First-principles data

[SevenNet-0 (machine-learned potential)] In4Al3As6Sb in Cm, Sn substituting for In (site 1 of 4), 1 in 12: substitution energy E_sub = 0.48 eV
[LDA] orthorhombic Al4CuNiCo2 in Amm2, no. 38, substitutional gallium impurity at the aluminum site (site 1 of 2), site fraction 1/16 (remark: doubtful: it includes the strain energy of another functional's geometry): substitution energy E_sub = 0.56 eV
[BLYP] rhombohedral GaCrV2O6 in R3, no. 146, substitutional lead impurity at the vanadium site (site 1 of 2), site fraction 1/8 (remark: doubtful: it includes the strain energy of another functional's geometry): substitution energy E_sub = 4.96 eV
[PET-OMat-S (machine-learned potential)] orthorhombic Rb2SbF5 in Cmcm, no. 63, substitutional germanium impurity at the antimony site, site fraction 1/4: substitution energy E_sub = 1.04 eV
[HSE06] tetragonal TiSrO3, substitutional rhodium impurity at the strontium site, site fraction 1/8: substitution energy E_sub = 8.04 eV
[PBEsol] Sc2PdAu in P4/mmm, Zr substituting for Sc, 1 in 16: substitution energy E_sub = 0.69 eV
[rMS-RPBEl] trigonal Sr3Ga3Ge2TaO14 in P321, no. 150, substitutional lead impurity at the gallium site, site fraction 1/6 (remark: doubtful: it includes the strain energy of another functional's geometry): substitution energy E_sub = 3.64 eV
[HSE06+D3(BJ)] trigonal Bi4CuTe7 in P-3m1, no. 164, substitutional tin impurity at the bismuth site (site 2 of 2), site fraction 1/12: substitution energy E_sub = 0.10 eV